DFT results

crystal, symmetry, case, functional, remark, result
tetragonal ClSbSr4Te2, "I4/mmm, no. 139", "(1 0 0) face, 13.0 Å slab", HSE06, -, calculated minimum direct energy gap 1.842 eV
orthorhombic beryllium zinc selenide BeZnSe2, "Pmc2_1, no. 26", -, HSE06, -, calculated VBM–CBM gap 3.42 eV
Al2BP3, -, "(100) film, about 7 Å thick (on the ordered crystal's own axes), with Sb for the outermost P", TASK, -, ionization potential 5.08 eV
Ru3Ir2Co5, P3m1, "Fe substituting for Co (site 1 of 5), 20% Fe", r2SCAN, -, density of electronic states g(E) within roughly 0.4 eV on either side of the Fermi level 0.901 states/eV per atom; spin polarization P close to the Fermi level -22.72 %; total magnetization of the cell 10.66 μB; highest spin moment of any atom 2.946 μB
Ba8AuN2, C2/m, -, HSE06, -, bulk modulus B 8 GPa
trigonal MoNbS2Se2, "P3m1, no. 156", "point defect I_Se (next to 3 Nb), 1 of 8 replaced", LDA, -, density of electronic states g(E) within roughly 0.4 eV on either side of the Fermi level 0.306 states/eV per atom
rhombohedral barium cobalt oxide BaCoO3, "R-3m, no. 166", "neutral point defect O_i, 30 atoms per supercell", r2SCAN, "doubtful: the average over energy may be far from the value at the Fermi level itself, and can even change the other way", density of electronic states g(E) within roughly 0.4 eV on either side of the Fermi level 0.300 states/eV per atom
tetragonal Fe4Pt4Ni intermetallic, "I4/mmm, no. 139", "(1 0 0) face, 12.1 Å slab", PBEsol, -, electron work function 4.92 eV
rhombohedral LaRh2CoGa4 intermetallic, "R-3m, no. 166", "neutral point defect Rh_i, 32 atoms per supercell", r2SCAN, -, density of electronic states g(E) within roughly 0.4 eV on either side of the Fermi level 0.485 states/eV per atom
KHS, Cmcm, "(100) surface, 7.0 Å film", WC, -, ionization potential 4.43 eV
orthorhombic ordered CoAs0.25Sb0.75, "Pmm2, no. 25", "point defect Sn_As, 1 of 4 replaced", BEEF-vdW, -, density of electronic states g(E) within roughly 0.4 eV on either side of the Fermi level 0.719 states/eV per atom
tetragonal TaFe4Al3 intermetallic, "P4/mmm, no. 123", "(1 1 0) face, 8.3 Å slab", PBEsol, -, electron work function 4.71 eV
Cd2HgSTe2, I-4m2, "neutral Cd-on-Te antisite, 30-atom cell, from the pure elements", TM, doubtful: it includes the strain energy of another functional's geometry, formation energy 2.10 eV
triclinic Pd8Cd3Ga intermetallic, "P1, no. 1", -, HSE06, -, calculated VBM–CBM gap 0.00 eV
ilmenite-type O3SiZn, "R-3, no. 148", -, PBEsol+D3, -, calculated maximum bandgap in the neighbourhood of the Fermi energy 3.973 eV; calculated energy gap between occupied and unoccupied states 3.973 eV
hexagonal yttrium platinum aluminum silicide Y3PtAl3Si2, "P-62m, no. 189", "(10-10) face, 17.8 Å slab", HSE12, -, calculated VBM–CBM gap 0.00 eV